We ran r2SCAN+rVV10 on layered hexagonal phase of AlN with a scandium cation fraction of 16.7%, constrained to stay flat (clamped to the wurtzite phase's (0001) plane at -1% biaxial strain, one quasi-random Al40Sc8N48 cell) (remark: not checked against measurements) and found that its energy relative to the wurtzite film is 408.0 meV per formula unit.

We ran r2SCAN+rVV10 on layered hexagonal (held flat) Al0.67Sc0.33N with B on 8.33% of the cation sites (clamped to the wurtzite phase's (0001) plane at +2% biaxial strain, one quasi-random Al28Sc16B4N48 cell) (remark: not checked against measurements) and found that its energy relative to the wurtzite film is 134.5 meV per formula unit.

We ran r²SCAN on layered hexagonal phase of AlN with a boron cation fraction of 4.17%, constrained to stay flat (clamped to the wurtzite phase's (0001) plane at -3% biaxial strain, one quasi-random Al46B2N48 cell) (remark: not checked against measurements) and found that its energy relative to the wurtzite film is 650.0 meV per formula unit.

We ran LDA on layered hexagonal (held flat) GaN with B on 16.7% of the cation sites (clamped to the wurtzite phase's (0001) plane at -3% biaxial strain, one quasi-random Ga40B8N48 cell) (remark: not checked against measurements) and found that its energy relative to the wurtzite film is 488.5 meV per formula unit.

We ran r2SCAN+rVV10 on layered hexagonal phase of AlN with a gadolinium cation fraction of 16.7%, constrained to stay flat (clamped to the wurtzite phase's (0001) plane at +1% biaxial strain, one quasi-random Al40Gd8N48 cell) (remark: not checked against measurements) and found that its energy relative to the wurtzite film is 368.8 meV per formula unit.

When layered hexagonal (held flat) AlN with Sc on 8.33% of the cation sites (clamped to the wurtzite phase's (0001) plane at -1% biaxial strain, one quasi-random Al44Sc4N48 cell) is calculated with LDA (remark: not checked against measurements), the energy relative to the wurtzite film is 426.0 meV per formula unit.

We ran LDA on layered hexagonal (held flat) ZnO with Mg on 33.3% of the cation sites (clamped to the wurtzite phase's (0001) plane at +1% biaxial strain, one quasi-random Zn32Mg16O48 cell) (remark: not checked against measurements) and found that its energy relative to the wurtzite film is 155.9 meV per formula unit.

When layered hexagonal phase of AlN with a gadolinium cation fraction of 33.3%, constrained to stay flat (clamped to the wurtzite phase's (0001) plane at -1% biaxial strain, one quasi-random Al32Gd16N48 cell) is calculated with r2SCAN+rVV10 (remark: not checked against measurements), the energy relative to the wurtzite film is 425.5 meV per formula unit.

When layered hexagonal phase of Al0.67Sc0.33N with a boron cation fraction of 16.7%, constrained to stay flat (clamped to the wurtzite phase's (0001) plane at +2% biaxial strain, one quasi-random Al24Sc16B8N48 cell) is calculated with HSE06 on r2SCAN+rVV10 geometries (remark: not checked against measurements), the energy relative to the wurtzite film is 210.9 meV per formula unit.

We ran HSE06 on r2SCAN+rVV10 geometries on layered hexagonal phase of AlN with an indium cation fraction of 8.33%, constrained to stay flat (clamped to the wurtzite phase's (0001) plane at 0% biaxial strain, one quasi-random Al44In4N48 cell) (remark: not checked against measurements) and found that its energy relative to the wurtzite film is 468.6 meV per formula unit.

We ran GGA-PBEsol on the flat-layered hexagonal phase of ZnO, with out-of-plane buckling not allowed (clamped to the wurtzite phase's (0001) plane at -3% biaxial strain) (remark: not checked against measurements) and found that its energy relative to the wurtzite film is 442.9 meV per formula unit.

We ran LDA on layered hexagonal (held flat) Al0.67Sc0.33N with Y on 8.33% of the cation sites (clamped to the wurtzite phase's (0001) plane at +2% biaxial strain, one quasi-random Al28Sc16Y4N48 cell) (remark: not checked against measurements) and found that its energy relative to the wurtzite film is 75.4 meV per formula unit.

When layered hexagonal phase of GaN with a lutetium cation fraction of 16.7%, constrained to stay flat (clamped to the wurtzite phase's (0001) plane at +3% biaxial strain, one quasi-random Ga40Lu8N48 cell) is calculated with LDA (remark: not checked against measurements), the energy relative to the wurtzite film is 307.3 meV per formula unit.

When layered hexagonal phase of Al0.75Sc0.25N with a boron cation fraction of 8.33%, constrained to stay flat (clamped to the wurtzite phase's (0001) plane at +2% biaxial strain, one quasi-random Al32Sc12B4N48 cell) is calculated with GGA-PBEsol (remark: not checked against measurements), the energy relative to the wurtzite film is 109.4 meV per formula unit.

When layered hexagonal phase of GaN with an yttrium cation fraction of 8.33%, constrained to stay flat (clamped to the wurtzite phase's (0001) plane at -3% biaxial strain, one quasi-random Ga44Y4N48 cell) is calculated with r²SCAN (remark: not checked against measurements), the energy relative to the wurtzite film is 577.4 meV per formula unit.

We ran GGA-PBEsol on layered hexagonal phase of GaN with a gadolinium cation fraction of 16.7%, constrained to stay flat (clamped to the wurtzite phase's (0001) plane at 0% biaxial strain, one quasi-random Ga40Gd8N48 cell) (remark: not checked against measurements) and found that its energy relative to the wurtzite film is 432.3 meV per formula unit.

We ran LDA on layered hexagonal phase of AlN with an indium cation fraction of 33.3%, constrained to stay flat (clamped to the wurtzite phase's (0001) plane at -1% biaxial strain, one quasi-random Al32In16N48 cell) (remark: not checked against measurements) and found that its energy relative to the wurtzite film is 584.1 meV per formula unit.

We ran r2SCAN+rVV10 on layered hexagonal phase of GaN with a boron cation fraction of 8.33%, constrained to stay flat (clamped to the wurtzite phase's (0001) plane at +2% biaxial strain, one quasi-random Ga44B4N48 cell) (remark: not checked against measurements) and found that its energy relative to the wurtzite film is 416.0 meV per formula unit.

We ran GGA-PBEsol on layered hexagonal phase of GaN with a lutetium cation fraction of 8.33%, constrained to stay flat (clamped to the wurtzite phase's (0001) plane at -3% biaxial strain, one quasi-random Ga44Lu4N48 cell) (remark: not checked against measurements) and found that its energy relative to the wurtzite film is 597.3 meV per formula unit.

We ran RPA@r2SCAN on r2SCAN+rVV10 geometries on layered hexagonal (held flat) AlN (clamped to the wurtzite phase's (0001) plane at -2% biaxial strain) (remark: not checked against measurements) and found that its energy relative to the wurtzite film is 605.1 meV per formula unit.

When layered hexagonal phase of GaN with a scandium cation fraction of 41.7%, constrained to stay flat (clamped to the wurtzite phase's (0001) plane at +2% biaxial strain, one quasi-random Ga28Sc20N48 cell) is calculated with HSE06 on r2SCAN+rVV10 geometries (remark: not checked against measurements), the energy relative to the wurtzite film is 168.1 meV per formula unit.

We ran LDA on Zn-Si co-doped h-BN-like AlN (8.33% Zn, 8.33% Si of cation sites), constrained to be planar (clamped to the wurtzite phase's (0001) plane at -2% biaxial strain, one quasi-random Al40Zn4Si4N48 cell) (remark: not checked against measurements) and found that its energy relative to the wurtzite film is 586.3 meV per formula unit.

When layered hexagonal phase of GaN with a scandium cation fraction of 16.7%, constrained to stay flat (clamped to the wurtzite phase's (0001) plane at -3% biaxial strain, one quasi-random Ga40Sc8N48 cell) is calculated with r²SCAN (remark: not checked against measurements), the energy relative to the wurtzite film is 582.0 meV per formula unit.

We ran LDA on layered hexagonal phase of GaN with a lanthanum cation fraction of 16.7%, constrained to stay flat (clamped to the wurtzite phase's (0001) plane at -2% biaxial strain, one quasi-random Ga40La8N48 cell) (remark: not checked against measurements) and found that its energy relative to the wurtzite film is 474.1 meV per formula unit.

We ran GGA-PBEsol on layered hexagonal phase of AlN with a lutetium cation fraction of 8.33%, constrained to stay flat (clamped to the wurtzite phase's (0001) plane at 0% biaxial strain, one quasi-random Al44Lu4N48 cell) (remark: not checked against measurements) and found that its energy relative to the wurtzite film is 362.0 meV per formula unit.

We ran r2SCAN+rVV10 on layered hexagonal phase of ZnO with a magnesium cation fraction of 16.7%, constrained to stay flat (clamped to the wurtzite phase's (0001) plane at 0% biaxial strain, one quasi-random Zn40Mg8O48 cell) (remark: not checked against measurements) and found that its energy relative to the wurtzite film is 225.6 meV per formula unit.

When layered hexagonal phase of AlN with a lanthanum cation fraction of 8.33%, constrained to stay flat (clamped to the wurtzite phase's (0001) plane at -3% biaxial strain, one quasi-random Al44La4N48 cell) is calculated with GGA-PBEsol (remark: not checked against measurements), the energy relative to the wurtzite film is 560.3 meV per formula unit.

When the flat-layered hexagonal phase of GaN, with out-of-plane buckling not allowed (clamped to the wurtzite phase's (0001) plane at +3% biaxial strain) is calculated with RPA@r2SCAN on r2SCAN+rVV10 geometries (remark: not checked against measurements), the energy relative to the wurtzite film is 447.3 meV per formula unit.

When layered hexagonal (held flat) AlN with Mg on 25% of the cation sites and Ta on 12.5% of the cation sites (clamped to the wurtzite phase's (0001) plane at +1% biaxial strain, one quasi-random Al30Mg12Ta6N48 cell) is calculated with r2SCAN+rVV10 (remark: not checked against measurements), the energy relative to the wurtzite film is 161.3 meV per formula unit.

We ran r2SCAN+rVV10 on layered hexagonal phase of Al0.67Sc0.33N with a lanthanum cation fraction of 16.7%, constrained to stay flat (clamped to the wurtzite phase's (0001) plane at -2% biaxial strain, one quasi-random Al24Sc16La8N48 cell) (remark: not checked against measurements) and found that its energy relative to the wurtzite film is 336.0 meV per formula unit.

We ran r2SCAN+rVV10 on layered hexagonal phase of AlN with a lutetium cation fraction of 16.7%, constrained to stay flat (clamped to the wurtzite phase's (0001) plane at -3% biaxial strain, one quasi-random Al40Lu8N48 cell) (remark: not checked against measurements) and found that its energy relative to the wurtzite film is 618.0 meV per formula unit.

When layered hexagonal (held flat) GaN with Sc on 8.33% of the cation sites (clamped to the wurtzite phase's (0001) plane at +2% biaxial strain, one quasi-random Ga44Sc4N48 cell) is calculated with r2SCAN+rVV10 (remark: not checked against measurements), the energy relative to the wurtzite film is 414.0 meV per formula unit.